First-principles data

HfPtS₃Se, P-for-Se substitution (P_Se) in a sheet, 25% P doping
functional: HSE06
remark: doubtful
valence band maximum below the vacuum level: 6.70 eV

Al4TiGeO10 in Amm2
functional: TPSSh
calculated maximum gap around the Fermi energy: 4.424 eV
calculated electronic gap between occupied and empty levels: 4.424 eV

ZrSnSe4 in Pmn21, sheet, 1 layer
functional: HSE06+D3(BJ)
remark: doubtful
calculated lowest direct bandgap: 0.982 eV

Zr2VSe6 in R-3, sheet, 2 layers
functional: r2SCAN+D3(BJ)
vacuum work function: 5.88 eV

Ca₄Pd₂Au(101̄1) surface in R3̄m, slab thickness = 12.7 Å
functional: r²SCAN
DOS near EF (about ±0.2 eV): 0.488 states/eV per atom

CsGdMnSe₃ in Cmcm, neutral Se monovacancy (V_Se) (next to 1 Mn), supercell of 36 atoms
functional: B3PW91
remark: not the ground state
calculated maximum gap around the Fermi energy: 0.910 eV
net spin magnetization integrated over the cell: 70 μ_B
maximum atom-resolved spin moment: 6.877 μ_B

TaSn₃S₇Se in P3m1, neutral S monovacancy (V_S) (site 5 of 7), 36-atom cell, chemical potentials of the pure elements
functional: r2SCAN+D3(BJ)
formation energy: 1.96 eV

La2Ni3PtSi2Ge2 in I212121
functional: SevenNet-0 (machine-learned potential)
polycrystalline transverse sound velocity: 1.968 km s⁻¹
Debye temperature from elastic constants: 255.5 K

BaSiSe3 in C2/m, As substituting for Se (3-fold site), 16.7% As
functional: r²SCAN
lattice parameter a: 10.80 Å
b-axis lattice constant: 9.403 Å
cell parameter along the c axis: 5.584 Å
average of the 2 shortest interatomic distances from the doping site: 2.366 Å
relative variation of the volume per atom: -2.845 %

MnZrS₃(001) surface in P2₁/m, slab thickness = 14.4 Å
functional: PBEsol
surface energy γ: 0.48 J m⁻²

Ba₂MgAu₆Si(112̄0) surface in R3̄m, slab thickness = 10.1 Å
functional: vdW-DF3-opt1
remark: doubtful: it includes the strain energy of another functional's geometry
surface energy γ: 0.77 J m⁻²

RbSrSb in P4/nmm
functional: LAK
harmonic average of the effective mass of holes over crystal directions: 1.014 mₑ

Ir₂Cu₂SO₅ in Cm
functional: PBEsol
DOS near EF (about ±0.4 eV): 0.567 states/eV per atom

zirconium trialuminide in C2/m, Hf-for-Zr substitution (Hf_Zr), site fraction 1/8
functional: rev-vdW-DF2
DOS near EF (about ±0.4 eV): 0.261 states/eV per atom

NbCu₂(101̄0) surface in P6₃/mmc, slab thickness = 12.5 Å
functional: HSE06
calculated Eg: 0.00 eV

Nb₅AlSn₂ in C2/c, Ta-for-Nb substitution (Ta_Nb) (15-fold site), site fraction 1/20
functional: r²SCAN
average of the 15 shortest interatomic distances from the doping site: 3.128 Å
relative variation of the volume per atom: 0.019 %

NaMg₂AlSe₃S in Cm
functional: MACE-MPA-0 (machine-learned potential)
E_form: -1.17 eV per atom

FePtCu₂(110) surface in P4mm, slab thickness = 5.7 Å
functional: PBEsol+DMFT
largest paramagnetic-state d-shell local moment at long times: 2.805 μ_B
maximum instantaneous local moment of a d shell: 2.930 μ_B

Pb2CdSTe2 in P-3m1, neutral Te-on-Cd antisite, 24-atom cell
functional: PBEsol
remark: doubtful: the moment doesn't fit the electron count, so bands are partly filled on this k-mesh
net spin magnetization integrated over the cell: 0.533 μ_B
maximum atom-resolved spin moment: 0.087 μ_B

TeSe₂ in C2
functional: HSE06+D3(BJ)
calculated maximum gap around the Fermi energy: 1.228 eV
calculated electronic gap between occupied and empty levels: 1.228 eV

LaNiCu₂(112̄0) surface in R3m, slab thickness = 8.2 Å
functional: r2SCAN+rVV10
DOS near EF (about ±0.2 eV): 0.615 states/eV per atom

Si₂Se, freestanding sheet
functional: BLYP
valence band maximum below the vacuum level: 4.52 eV

ordered Ga₀.₈Al₀.₂P₀.₆Sb₀.₄ in Cm
functional: HSE06
calculated maximum gap around the Fermi energy: 1.201 eV
calculated electronic gap between occupied and empty levels: 1.201 eV

SrInAlTe₄ in P4/nbm
functional: PET-MAD-S 1.6+D3(BJ) (machine-learned potential)
E_form: -0.98 eV per atom

gadolinium(III) telluride(100) surface in Pnma, slab thickness = 11.9 Å
functional: HSE06
calculated Eg: 0.99 eV

BaAu2GaGe in Cmme, Cu substituting for Ga, 1 in 6
functional: PBEsol
DOS near EF (about ±0.4 eV): 0.501 states/eV per atom

Ga₄SnSb₂Se in I4̄2m, As-for-Sb substitution (As_Sb), site fraction 1/10
functional: PBEsol+D3(BJ)
remark: doubtful: it includes the strain energy of another functional's geometry
substitution energy: -0.37 eV

nickel digermanide in Fm3̄m
functional: PBEsol
DOS near EF (about ±0.2 eV): 0.365 states/eV per atom
mean carrier speed at the Fermi energy: 7.940 10⁵ m/s
Voigt–Reuss–Hill shear modulus: 35.55 GPa
E_Hill: 97.50 GPa
C11: 170.9 GPa
C12: 103.6 GPa

PdSnS₄ in C2/m, neutral native S interstitial (Sᵢ), supercell of 36 atoms
functional: HSE06+D3(BJ)
calculated maximum gap around the Fermi energy: 0.847 eV
calculated electronic gap between occupied and empty levels: 0.847 eV

SrMg₄AgZn₂ in R3̄m, neutral native Zn interstitial (Znᵢ), supercell of 32 atoms
functional: PBEsol
largest displacement of a host atom: 0.737 Å

Y₃RhZn₂ in P4/mmm, neutral Y monovacancy (V_Y) (14-fold site), 24-atom cell, chemical potentials of the pure elements
functional: PBEsol
formation energy: 2.20 eV

Ba₃Cu₄P₄ in P3̄m1, As-for-P substitution (As_P) (3-fold site), site fraction 1/12
functional: MACE-MPA-0 (machine-learned potential)
substitution energy: -0.01 eV